Simulation summary

r2SCAN with spin–orbit coupling gives positive charge carriers (holes) in Nb1 O6 Sn1 Ta1 (Cm, no. 8) a Seebeck coefficient S at T = 300 K and doping concentration 1e+18 cm⁻³ of 691 μV/K, a Seebeck coefficient S at T = 300 K and doping concentration 1e+19 cm⁻³ of 493 μV/K, a Seebeck coefficient S at T = 300 K and doping concentration 1e+20 cm⁻³ of 297 μV/K and a Seebeck coefficient S at T = 300 K and doping concentration 1e+21 cm⁻³ of 115 μV/K.

r2SCAN+rVV10 predicts that Ca2ZrSe4 (Pbam) has a maximum phonon frequency of 270 cm-1, a highest longitudinal-optic mode frequency at the Brillouin zone centre of 270 cm-1, a mean vibrational frequency of 145 cm-1, a ΘD from the first moment of the phonon DOS of 278 K, a largest phonon band gap of 0 cm-1 and a vibrational energy at 0 K of 27.0 meV atom⁻¹.

r2SCAN predicts that NbNiGa (F-43m) (remark: signs depend on the cell's orientation) has a piezoelectric strain tensor component d14 of 1.2 pC/N.

r2SCAN+rVV10 gives Ba4 Bi3 K1 O1 (I4/mcm, no. 140) a 298 K rms displacement ⟨u_c²⟩^(1/2) of oxygen atoms of 0.110 angstrom and a u_rms,⊥c(O, 298 K) of 0.127 angstrom.

r2SCAN predicts that Cr3 Mg2 S8 V1 (R-3m, no. 166) (T = 300 K) has a median phonon mean free path for heat conduction of 67 nm, a median group velocity of heat-carrying phonons of 3.6 km s⁻¹ and a median τph (heat carriers) of 17 ps.

r2SCAN+rVV10 gives Ag2 S2 Sn1 Te2 Zn1 (Fmm2, no. 42) (T = 300 K) a median group velocity vg of the heat carriers in the direction of maximum thermal conductivity of 1.2 km s⁻¹ and a median τph (heat carriers, highest-κ direction) of 4.5 ps.

r2SCAN predicts that AuCrSe4 (P2/m) (at 300 K) has a median phonon mean free path for heat conduction of 63 nm, a median group velocity of heat-carrying phonons of 1.8 km s⁻¹ and a median τph (heat carriers) of 34 ps.

r2SCAN gives Ga1 Ge1 O3 (P-31m, no. 162) (T = 300 K) a force from third-order IFCs as % of that from second-order IFCs at classical thermal displacements of 14, a percentage contribution of four-phonon processes to the scattering of heat-carrying phonons of 3 and a Wigner coherence term as a percentage of total κL of 2.

HSE06 predicts that the O 1s level in O4 V2 Zn1 (I41/a, no. 88) has a core-electron binding energy (CEBE) measured from the VB top of 528.35 eV.

r2SCAN predicts that S2 Te1 Zn3 (Cc, no. 9) has an elastic modulus c44 of 28.1 GPa, an elastic modulus c55 of 27.2 GPa, an elastic modulus c66 of 35.8 GPa, an elastic modulus c15 of 11.3 GPa, an elastic modulus c25 of -11.2 GPa and an elastic modulus c35 of -0.5 GPa.

r2SCAN+rVV10 gives Ba3 Bi1 La1 S6 (R-3c, no. 167) (T = 300 K) a force from third-order IFCs as % of that from second-order IFCs at classical thermal displacements of 18, a percentage contribution of four-phonon processes to the scattering of heat-carrying phonons of 5 and a Wigner coherence term as a percentage of total κL of 18.

r2SCAN gives Ba2 C1 F2 N2 (P-3m1, no. 164) a Fröhlich polaron constant α of conduction electrons of 3.62, an e⁻ polaron binding energy of 158 meV, a polaron mass for electrons of 1.4 mₑ and a ⟨ħω_LO⟩ of 41 meV.

r2SCAN+rVV10 predicts that AgP15 (P-1) (at 300 K) has a 50% quantile of the κL-weighted phonon frequency distribution for a 100 nm grain size of 164 cm-1 and a 90% quantile of the κL-weighted phonon frequency distribution for a 100 nm grain size of 232 cm-1.

r2SCAN+U predicts that BaFe3(PO4)3 (Imma) has a mean on-site force constant Φii of Ba of 111 N/m, a mean on-site force constant Φii of Fe of 187 N/m, a mean on-site force constant Φii of P of 977 N/m and a mean on-site force constant Φii of O of 327 N/m.

r2SCAN+U gives B2 Mg1 Mn2 O6 (R-3, no. 148) an average Mg vibrational frequency ωav of 323 cm-1, an average Mn vibrational frequency ωav of 186 cm-1, an average B vibrational frequency ωav of 893 cm-1 and an average O vibrational frequency ωav of 495 cm-1.

r2SCAN gives F6 Rb2 Zr1 (P-3m1, no. 164) a frequency of the strongest IR mode of 499 cm-1, an integrated IR intensity (strongest peak) of 1091 km/mol, a total infrared absorption intensity of 2162 km/mol and a highest LO frequency of the IR-active modes of 582 cm-1.

HSE06 with spin–orbit coupling gives Ga4 Mg1 Yb1 (P-6m2, no. 187) a thermoelectric power of the undoped crystal at 300 K with density-of-states scattering of 3 μV/K, a thermoelectric power of the undoped crystal at 600 K with density-of-states scattering of 17 μV/K and a thermoelectric power of the undoped crystal at 900 K with density-of-states scattering of 19 μV/K.

r2SCAN and r2SCAN+rVV10 predicts that Al2 Mg2 Se5 (P-3m1, no. 164) has an electronic contribution to the dielectric constant of 5.38, an ionic contribution to the dielectric constant of 4.05, a refractive index n of 2.32, a birefringence magnitude of 0.038, a normal-incidence reflectance below the band gap of 0.158 and an αel of 29.5 Å³ per formula unit.

r2SCAN predicts that Ti3Cu3O (Fd-3m) has a mean on-site force constant Φii of Ti of 151 N/m, a mean on-site force constant Φii of Cu of 131 N/m and a mean on-site force constant Φii of O of 196 N/m.

r2SCAN predicts that C6H4Cu2N2S2 (Ama2, no. 40) (remark: signs depend on the cell's orientation) has a second-order NLO tensor element d31 of 12.9 pm/V, a second-order NLO tensor element d33 of 6.09 pm/V and a second-order NLO tensor element d32 of 1.05 pm/V.

r2SCAN predicts that orthorhombic Gd2Si2O7 (Pnma, no. 62) (T = 600 K) has a κL along a of 2.2 W m-1 K-1, a κph ∥ b of 2.9 W m-1 K-1 and a c-axis phonon thermal conductivity kph of 2.5 W m-1 K-1.

r2SCAN predicts that Sc4O4Se3 (Amm2) has a Ps of 4.1 μC/cm2, a ferroelectric switching barrier (upper bound) of 26.3 meV atom⁻¹, an upper bound on the polar well depth of -12.1 meV atom⁻¹ and a total-energy difference E(nonpolar reference) − E(polar) of -12.1 meV atom⁻¹.

r2SCAN with spin–orbit coupling gives Au2 P4 Sr1 (Fddd, no. 70) (remark: The undoped crystal's own electrons and holes change the coefficient by 10 μV/K or more up to 10¹⁸ per cm³ at 300 K, up to 10¹⁹ at 600 K and up to 10²⁰ at 900 K, and the second set's often at heavier doping and lower temperature too. Those values hang on the gap, and on giving electrons and holes the same relaxation time. r2SCAN usually makes a gap too narrow. HSE06 gives these bands a gap of 0.45 eV) a σaa/τ at zero doping and T = 300 K of 0.13 ×10¹⁸ per Ω m s, a σaa/τ at zero doping and T = 600 K of 2.5 ×10¹⁸ per Ω m s, a σaa/τ at zero doping and T = 900 K of 8.5 ×10¹⁸ per Ω m s, an intrinsic σ/τ along b at 300 K of 0.076 ×10¹⁸ per Ω m s, an intrinsic σ/τ along b at 600 K of 1.6 ×10¹⁸ per Ω m s and an intrinsic σ/τ along b at 900 K of 5.7 ×10¹⁸ per Ω m s.

r2SCAN gives cation-ordered orthorhombic ZnTiN2 a wavenumber shift per unit pressure of the highest-lying mode of 3.3 cm-1/GPa, a mode Grüneisen parameter γ of the highest optical phonon of 0.74, a minimum mode Grüneisen parameter for frequencies at or above 50 cm-1 of -0.4 and an incompressibility of 170 GPa.

r2SCAN gives Al2 O6 W1 (P42/mnm, no. 136) a total (electronic + ionic) dielectric constant of 19.4.

r2SCAN with spin–orbit coupling predicts that positive charge carriers (holes) in As3 Be2 P1 Sn2 (C2, no. 5) (remark: The undoped crystal's own electrons and holes change the coefficient by 10 μV/K or more up to 10¹⁸ per cm³ at 900 K, and the second set's often at heavier doping and lower temperature too. Those values hang on the gap, and on giving electrons and holes the same relaxation time. r2SCAN usually makes a gap too narrow. HSE06 gives these bands a gap of 1.26 eV) has a Seebeck coefficient S at T = 900 K and doping concentration 1e+18 cm⁻³ of 548 μV/K, a Seebeck coefficient S at T = 900 K and doping concentration 1e+19 cm⁻³ of 413 μV/K, a Seebeck coefficient S at T = 900 K and doping concentration 1e+20 cm⁻³ of 233 μV/K and a Seebeck coefficient S at T = 900 K and doping concentration 1e+21 cm⁻³ of 100 μV/K.

r2SCAN+U predicts that Ca2 Cr1 O6 Ta1 (C2/m, no. 12) has an atomic volume of 11.6 A^3/atom.

r2SCAN with spin–orbit coupling gives holes in cubic SrF2 (Fm-3m) a maximum PF/τ at 300 K of 57 ×10¹⁰ W/(m K² s), a maximum PF/τ at 600 K of 69 ×10¹⁰ W/(m K² s) and a maximum PF/τ at 900 K of 70 ×10¹⁰ W/(m K² s).

r2SCAN predicts that O6 Sr1 V2 (Pnma, no. 62) has a u_rms(Sr) along a at 298 K of 0.099 angstrom, a b-axis RMS displacement of Sr at 298 K of 0.075 angstrom, a 298 K rms displacement ⟨u_c²⟩^(1/2) of strontium atoms of 0.090 angstrom, a u_rms(V) along a at 298 K of 0.066 angstrom, a b-axis RMS displacement of V at 298 K of 0.064 angstrom and a 298 K rms displacement ⟨u_c²⟩^(1/2) of vanadium atoms of 0.084 angstrom.

r2SCAN predicts that Mn1 S8 Ta4 (P63/mmc, no. 194) has a √⟨u²⟩ per Cartesian component for Mn at 0 K of 0.047 angstrom, a √⟨u²⟩ per Cartesian component for Ta at 0 K of 0.029 angstrom and a √⟨u²⟩ per Cartesian component for S at 0 K of 0.045 angstrom.

r2SCAN+U+rVV10 gives CaCr2F12 (P-1) an energy above hull (E_hull) of 0.0 meV atom⁻¹ and a density ρ of 3.17 g cm⁻³.

HSE06 with spin–orbit coupling gives positive charge carriers (holes) in O1 Sn1 (Pbcm, no. 57) a Seebeck coefficient S at T = 600 K and doping concentration 1e+18 cm⁻³ of 754 μV/K, a Seebeck coefficient S at T = 600 K and doping concentration 1e+19 cm⁻³ of 556 μV/K, a Seebeck coefficient S at T = 600 K and doping concentration 1e+20 cm⁻³ of 358 μV/K and a Seebeck coefficient S at T = 600 K and doping concentration 1e+21 cm⁻³ of 165 μV/K.